Computed values

The point defect Oᵢ[0] in tetragonal Ag1 Pd9 Pt2 (space group No. 123) (24-atom cell) was studied in r2SCAN+rVV10, where its DOS within ~0.4 eV of E_F equals 1.304 states/eV per atom.

ZnTe (space group R-3m) was studied in mTASK (remark: doubtful), where its CBM effective mass equals 0.18 m₀. When ZnTe (cubic (Td), F-43m) is measured, the electron mass is 0.12 m_e (single crystal).

Within DFT-HSE06, monoclinic zirconium disulphide(100) surface (space group No. 11) (14.4 Å film) is found to have a calculated E_g (direct) of 2.048 eV.

tetragonal Pt1 Rh2 V3 (space group No. 123) was studied in HSEsol, where its DOS within ~0.2 eV of E_F equals 0.726 states/eV per atom.

The point defect V_As[0] in tetragonal As1 Cu4 La1 P2 (space group No. 129) (32-atom cell) was studied in DFT-r2SCAN, where its mean outward NN displacement Δr around the defect equals -0.146 Å and its maximum change in position of a host atom equals 0.192 Å.

orthorhombic La1 Zn4 (space group No. 63) was studied in HISS, where its DOS within ~0.2 eV of E_F equals 0.416 states/eV per atom.

The point defect S_Te[0] in tetragonal ordered CuS₀.₅Te₀.₅ (space group No. 122) (32-atom cell, from the pure elements) was studied in SevenNet-l3i5 (machine-learned potential), where its formation energy equals -0.06 eV.

Within PBEsol+DMFT, tetragonal Ge1 Mn1 Y1(100) surface (space group No. 129) (11.8 Å film) is found to have a calculated energy band gap of 0.00 eV.

monoclinic Au3 Cu1 O8 Rb4 (space group No. 8) was studied in DFT-PBEsol (remark: doubtful: it relaxed to a cell whose proportions differ from the given one's by over 8%), where its ΔE_f equals -0.88 eV per atom.

The point defect Hᵢ[0] in cubic Nb1 V2 (space group No. 227) (24-atom cell) was studied in DFT-r2SCAN, where its DOS within ~0.4 eV of E_F equals 1.177 states/eV per atom.

Within DFT-HSE06, a neutral Al vacancy (14-fold site) in Ru2NiCuAl2 (space group P4mm) (24-atom cell, from the pure elements) (remark: doubtful: it includes the strain energy of another functional's geometry) is found to have a formation energy of 4.60 eV.

Within HSE06+D3, an ultrathin sheet of monoclinic copper(II) tetracyanidoborate (space group No. 12) (2 layers) is found to have an energy of cleavage of 0.37 J/m².

trigonal Ga2 Ni1 Rh3(11-20) surface (space group No. 164) (6.3 Å film) was studied in r2SCAN+rVV10 (remark: doubtful: it includes the strain energy of another functional's geometry), where its γ_surf equals 2.19 J/m².

Within DFT-HSE06, trigonal F6 Ga1 Ni1 Tl1 (space group No. 149) is found to have a calculated widest DOS gap near the Fermi level E_F of 5.971 eV, a calculated energy gap between occupied and unoccupied states of 5.971 eV and a max. atomic spin moment m_s of 1.802 Bohr magnetons.

The point defect Pd_Si[0] in tetragonal Ba1 Pd1 Si2 Sn1 (space group No. 107) (25-atom cell) was studied in DFT-r2SCAN, where its mean outward NN displacement Δr around the defect equals 0.086 Å and its maximum change in position of a host atom equals 0.212 Å.

Within DFT-PBEsol, orthorhombic Al1 In1 O3(100) surface (space group No. 62) (5.2 Å film) is found to have a γ_surf of 1.38 J/m².